Simulation summary

HSE06 on r²SCAN geometries gives an O atom (bonded to 3 In and 1 Zn; 2.78 Å from the defect) at an O vacancy (charge 0; the missing O was bonded to 2 In and 2 Zn; nearest metals In at 1.4 Å, Zn at 2.0 Å, Zn at 2.0 Å, Zn at 3.3 Å and Ga at 3.3 Å) in non-crystalline InGaZnO4 formed by cooling at 270 kelvin per picosecond (remark: such values missed their lab check; a learned potential made the glass; the structure isn't a minimum in HSE06; includes a lasting rearrangement of the glass) a quadrupole coupling C_Q of ¹⁷O of -3.13 MHz.

LAK on r²SCAN geometries predicts that an O atom (neighbours Zn at 1.83 Å (which has 3 O), Ga at 1.85 Å (4 O), Zn at 1.95 Å (5 O); 3.5 Å from the defect) at an O vacancy holding one H (charge +1; as H on metal; the missing O was bonded to 1 Ga and 2 Zn; nearest metals Ga at 1.8 Å, Zn at 2.0 Å, Zn at 2.5 Å, Zn at 3.5 Å and Zn at 3.7 Å) in amorphous phase of In-Ga-Zn-O with 1:1:2 cation stoichiometry (remark: such values missed their lab check; a learned potential made the glass) has a quadrupole coupling C_Q of ¹⁷O of 4.28 MHz and a field-gradient asymmetry η of 0.58.

HSE06 on r²SCAN geometries predicts that an O atom (bonded to 2 In and 2 Ga; 3.83 Å from the defect) at interstitial H (charge +1; as a hydroxyl; nearest metals Ga at 2.3 Å, Ga at 2.4 Å, Ga at 2.5 Å, In at 3.1 Å and In at 3.2 Å) in amorphous In-Ga oxide (In:Ga = 1:5) (remark: such values missed their lab check; a learned potential made the glass) has a quadrupole coupling C_Q of ¹⁷O of -2.84 MHz.

LAK on r²SCAN geometries gives an O atom (bonded to 2 In and 2 Zn; 3.10 Å from the defect) at interstitial H (charge -1; as a hydroxyl; nearest metals Zn at 2.1 Å, In at 2.5 Å, In at 2.5 Å, In at 2.6 Å and In at 3.2 Å) in amorphous In-Zn mixed oxide with a molar In-to-Zn ratio of 5:1 (remark: such values missed their lab check; a learned potential made the glass; it may ionize in a larger cell; metals trap two of the electrons, and in HSE06 such forms are almost never as stable as charge +1) a quadrupole coupling C_Q of ¹⁷O of -2.13 MHz.

LAK on r²SCAN geometries predicts that an O atom (bonded to 2 In and 1 Ga; to 2 In and 2 Ga without the defect; 2.58 Å from the defect) at an O vacancy (charge +2; the missing O was bonded to 2 In and 2 Ga; nearest metals Ga at 2.2 Å, In at 2.6 Å, In at 2.7 Å, Ga at 2.7 Å and Ga at 3.4 Å) in amorphous In-Ga mixed oxide with a molar In-to-Ga ratio of 2:1 (remark: such values missed their lab check; a learned potential made the glass; the sign means little, as η is near 1) has a quadrupole coupling C_Q of ¹⁷O of 3.93 MHz.

r2SCAN gives an O atom (bonded to 3 In; 2.81 Å from the defect) at an O vacancy holding one H (charge +1; as H on metal; the missing O was bonded to 3 In and 1 Ga; nearest metals Ga at 1.9 Å, In at 2.2 Å, In at 2.4 Å, In at 2.5 Å and Ga at 3.4 Å) in amorphous phase of In-Ga-Zn-O with 2:1:2 cation stoichiometry (remark: such values missed their lab check; a learned potential made the glass) a quadrupole coupling C_Q of ¹⁷O of -4.18 MHz and a field-gradient asymmetry η of 0.73.

HSE06 on r²SCAN geometries predicts that an O atom (bonded to 3 In and 1 Zn; 3.28 Å from the defect) at an O vacancy (charge +2; the missing O was bonded to 2 In and 1 Zn; nearest metals In at 2.5 Å, In at 2.5 Å, Zn at 2.6 Å, Ga at 2.7 Å and Ga at 3.4 Å) in amorphous phase of In-Ga-Zn-O with 2:1:1 cation stoichiometry (remark: such values missed their lab check; a learned potential made the glass) has a quadrupole coupling C_Q of ¹⁷O of 2.23 MHz.

HSE06 on r²SCAN geometries predicts that an O atom (bonded to 2 In, 1 Ga and 1 Zn; 3.61 Å from the defect) at interstitial H (charge -1; as H on metal; nearest metals In at 1.9 Å, In at 2.0 Å, Ga at 2.8 Å, Ga at 3.0 Å and In at 3.1 Å) in amorphous In-Ga-Zn oxide (In:Ga:Zn = 10:1:1) (remark: such values missed their lab check; a learned potential made the glass; usually not the lowest form at this charge) has a quadrupole coupling C_Q of ¹⁷O of 2.23 MHz.

HSE06 on r²SCAN geometries gives an O atom (bonded to 1 In, 1 Ga and 2 Zn; 3.21 Å from the defect) at an O vacancy holding one H (charge -1; as H on metal; the missing O was bonded to 2 In and 2 Ga; nearest metals In at 1.5 Å, Zn at 1.7 Å, In at 2.3 Å, Ga at 2.8 Å and Ga at 3.7 Å) in amorphous In-Ga-Zn oxide (In:Ga:Zn = 4:2:3) (remark: such values missed their lab check; a learned potential made the glass; metals trap two of the electrons, and in HSE06 such forms are almost never as stable as charge +1) a quadrupole coupling C_Q of ¹⁷O of 3.55 MHz.

HSE06 on r²SCAN geometries gives an O atom (bonded to 1 In and 2 Ga; 3.93 Å from the defect) at interstitial H (charge -1; as a hydroxyl; nearest metals Zn at 2.4 Å, In at 2.7 Å, In at 2.8 Å, Ga at 2.8 Å and Ga at 3.0 Å) in amorphous In-Ga-Zn oxide (In:Ga:Zn = 1:3:2) (remark: such values missed their lab check; a learned potential made the glass; it may ionize in a larger cell; metals trap two of the electrons, and in HSE06 such forms are almost never as stable as charge +1) a quadrupole coupling C_Q of ¹⁷O of 4.32 MHz.

r2SCAN predicts that an O atom (bonded to 1 In and 3 Zn; 3.14 Å from the defect) at an O vacancy holding two H (charge +2; as one H on metal and a hydroxyl; the missing O was bonded to 4 In; nearest metals In at 1.9 Å, In at 2.2 Å, In at 2.3 Å, In at 2.3 Å and Zn at 3.5 Å) in amorphous In-Zn mixed oxide with a molar In-to-Zn ratio of 1:1 (remark: such values missed their lab check; a learned potential made the glass) has a quadrupole coupling C_Q of ¹⁷O of -1.53 MHz and a field-gradient asymmetry η of 0.59.

r2SCAN predicts that an O atom (bonded to 1 In and 2 Ga at 1.85 to 2.12 Å) in amorphous In-Ga-Zn oxide (In:Ga:Zn = 2:2:1) (defect-free, quenched sample 8) (remark: such values missed their lab check; a learned potential made the glass) has a quadrupole coupling C_Q of ¹⁷O of 6.32 MHz and a field-gradient asymmetry η of 0.17.

HSE06 on r²SCAN geometries gives an O atom (bonded to 1 In and 3 Zn; 2.92 Å from the defect) at an O vacancy holding two H (charge +2; as one H on metal and a hydroxyl; the missing O was bonded to 3 In and 1 Zn; nearest metals Zn at 2.1 Å, In at 2.1 Å, In at 2.2 Å, In at 2.7 Å and Zn at 2.8 Å) in amorphous In-Zn mixed oxide with a molar In-to-Zn ratio of 1:3 (remark: such values missed their lab check; a learned potential made the glass) a quadrupole coupling C_Q of ¹⁷O of 2.67 MHz.

HSE06 on r²SCAN geometries gives an O atom (bonded to 2 In and 2 Ga; to 2 In and 1 Ga without the defect; 3.57 Å from the defect) at interstitial H (charge -1; as H on metal; nearest metals Ga at 1.7 Å, In at 1.8 Å, Zn at 2.7 Å, In at 3.2 Å and In at 3.3 Å) in amorphous phase of In-Ga-Zn-O with 3:1:1 cation stoichiometry (remark: such values missed their lab check; a learned potential made the glass; usually not the lowest form at this charge) a quadrupole coupling C_Q of ¹⁷O of 2.71 MHz.

r2SCAN predicts that an O atom (bonded to 4 In; 3.11 Å from the defect) at interstitial H (charge -1; as a hydroxyl; nearest metals Zn at 2.4 Å, Zn at 2.5 Å, In at 2.6 Å, In at 2.6 Å and In at 2.8 Å) in amorphous In-Zn mixed oxide with a molar In-to-Zn ratio of 1:2 (remark: such values missed their lab check; a learned potential made the glass; it may ionize in a larger cell; metals trap two of the electrons, and in HSE06 such forms are almost never as stable as charge +1; includes a lasting rearrangement of the glass) has a quadrupole coupling C_Q of ¹⁷O of 4.14 MHz and a field-gradient asymmetry η of 0.14.

r2SCAN predicts that an O atom (bonded to 3 Ga at 1.91 to 1.95 Å) in Ga2O3 with an amorphous structure (melt-quench model no. 2, without defects) (remark: such values missed their lab check; a learned potential made the glass) has a quadrupole coupling C_Q of ¹⁷O of 4.83 MHz and a field-gradient asymmetry η of 0.39.

r2SCAN predicts that an O atom (bonded to 3 In; to 4 In without the defect; 3.55 Å from the defect) at interstitial H (charge -1; as H on metal; nearest metals In at 1.8 Å, In at 2.2 Å, In at 2.8 Å, In at 3.4 Å and In at 3.5 Å) in In2O3 with an amorphous structure (remark: such values missed their lab check; a learned potential made the glass; usually not the lowest form at this charge) has a quadrupole coupling C_Q of ¹⁷O of 3.26 MHz and a field-gradient asymmetry η of 0.21.

r2SCAN gives an O atom (bonded to 1 In and 2 Ga; 3.01 Å from the defect) at an O vacancy holding one H (charge +1; as H on metal; the missing O was bonded to 2 In and 1 Ga; nearest metals Ga at 1.8 Å, In at 2.6 Å, In at 2.6 Å, Ga at 2.9 Å and In at 3.6 Å) in amorphous In-Ga mixed oxide with a molar In-to-Ga ratio of 3:1 (remark: such values missed their lab check; a learned potential made the glass) a quadrupole coupling C_Q of ¹⁷O of 5.13 MHz and a field-gradient asymmetry η of 0.09.

r2SCAN gives an O atom (bonded to 4 Zn; 1.83 Å from the defect) at an O vacancy (charge +2; the missing O was bonded to 1 In and 3 Zn; nearest metals Zn at 1.8 Å, Zn at 2.4 Å, Zn at 2.5 Å, Zn at 2.9 Å and In at 3.2 Å) in amorphous In-Ga-Zn oxide (In:Ga:Zn = 5:1:6) (remark: such values missed their lab check; a learned potential made the glass) a quadrupole coupling C_Q of ¹⁷O of -3.82 MHz and a field-gradient asymmetry η of 0.53.

HSE06 on r²SCAN geometries predicts that an O atom (bonded to 2 In and 2 Zn; 3.70 Å from the defect) at interstitial H (charge -1; as a hydroxyl; nearest metals Zn at 2.3 Å, Zn at 2.5 Å, In at 2.7 Å, In at 2.9 Å and In at 2.9 Å) in amorphous In-Zn mixed oxide with a molar In-to-Zn ratio of 2:1 (remark: such values missed their lab check; a learned potential made the glass; it may ionize in a larger cell; metals trap two of the electrons, and in HSE06 such forms are almost never as stable as charge +1; includes a lasting rearrangement of the glass) has a quadrupole coupling C_Q of ¹⁷O of 2.04 MHz.

LAK on r²SCAN geometries gives an O atom (bonded to 2 Ga and 1 Zn at 1.82 to 2.05 Å) in amorphous phase of In-Ga-Zn-O with 1:2:1 cation stoichiometry (melt-quench model no. 3, without defects) (remark: such values missed their lab check; a learned potential made the glass) a quadrupole coupling C_Q of ¹⁷O of 4.56 MHz.

r2SCAN gives an O atom (bonded to 2 In and 2 Zn; 3.34 Å from the defect) at an O vacancy (charge 0; the missing O was bonded to 2 In and 2 Zn; nearest metals In at 1.8 Å, In at 2.2 Å, Zn at 2.4 Å, Zn at 3.0 Å and Zn at 3.4 Å) in amorphous phase of In-Ga-Zn-O with 1:1:4 cation stoichiometry (remark: such values missed their lab check; a learned potential made the glass; it may ionize in a larger cell) a quadrupole coupling C_Q of ¹⁷O of -2.04 MHz and a field-gradient asymmetry η of 0.67.

HSE06 on r²SCAN geometries gives an O atom (bonded to 1 In and 2 Ga at 1.88 to 2.11 Å) in amorphous phase of In-Ga-Zn-O with 1:4:1 cation stoichiometry (melt-quench model no. 2, without defects) (remark: such values missed their lab check; a learned potential made the glass) a quadrupole coupling C_Q of ¹⁷O of 5.27 MHz.

HSE06 on r²SCAN geometries gives an O atom (bonded to 2 Ga and 2 Zn; to 2 Ga and 1 Zn without the defect; 3.01 Å from the defect) at an O vacancy (charge 0; the missing O was bonded to 1 Ga and 2 Zn; nearest metals Ga at 1.5 Å, Zn at 1.6 Å, Zn at 2.6 Å, Ga at 2.9 Å and Zn at 3.7 Å) in amorphous In-Ga-Zn oxide (In:Ga:Zn = 1:3:6) (remark: such values missed their lab check; a learned potential made the glass; includes a lasting rearrangement of the glass) a quadrupole coupling C_Q of ¹⁷O of 2.02 MHz.

LAK on r²SCAN geometries predicts that an O atom (bonded to 3 Ga at 1.84 to 1.93 Å) in amorphous Ga-Zn mixed oxide with a molar Ga-to-Zn ratio of 2:1 (melt-quench model no. 2, without defects) (remark: such values missed their lab check; a learned potential made the glass) has a quadrupole coupling C_Q of ¹⁷O of 5.03 MHz.

r2SCAN gives an O atom (bonded to 2 Ga and 2 Zn at 1.87 to 2.26 Å) in amorphous Ga-Zn mixed oxide with a molar Ga-to-Zn ratio of 5:1 (melt-quench model no. 1, without defects) (remark: such values missed their lab check; a learned potential made the glass) a quadrupole coupling C_Q of ¹⁷O of 3.47 MHz and a field-gradient asymmetry η of 0.28.

LAK on r²SCAN geometries gives an O atom (bonded to 2 In and 1 Ga; to 2 In and 2 Ga without the defect; 2.65 Å from the defect) at an O vacancy holding one H (charge +1; as H on metal; the missing O was bonded to 2 In and 1 Ga; nearest metals Ga at 1.7 Å, In at 2.1 Å, In at 2.8 Å, Ga at 3.1 Å and Ga at 3.2 Å) in amorphous In-Ga oxide (In:Ga = 1:1) (remark: such values missed their lab check; a learned potential made the glass) a quadrupole coupling C_Q of ¹⁷O of 3.98 MHz.

r²SCAN with semicore states predicts that an O atom (bonded to 3 In at 2.10 to 2.15 Å) in amorphous phase of In-Ga-Zn-O with 3:2:1 cation stoichiometry (melt-quench model no. 2, without defects) (remark: such values missed their lab check; a learned potential made the glass) has a quadrupole coupling C_Q of ¹⁷O of 4.60 MHz.

LAK on r²SCAN geometries predicts that an O atom (bonded to 2 In and 1 Ga; 3.02 Å from the defect) at interstitial H (charge -1; as a hydroxyl; nearest metals Zn at 2.3 Å, In at 2.4 Å, In at 2.7 Å, In at 2.8 Å and In at 3.0 Å) in amorphous phase of In-Ga-Zn-O with 3:1:2 cation stoichiometry (remark: such values missed their lab check; a learned potential made the glass; metals trap two of the electrons, and in HSE06 such forms are almost never as stable as charge +1; includes a lasting rearrangement of the glass) has a quadrupole coupling C_Q of ¹⁷O of 4.10 MHz.